Calculated properties

ωB97X-D3(BJ) predicts that gaseous Hf(NMe2)3(OSiH3)⁺ (doublet, cation of: tris(dimethylamido)(siloxo)hafnium) has a highest Hirshfeld spin population ρ_spin on a single NMe₂ ligand of 0.90 and a Hirshfeld spin population on the siloxo ligand of 0.00.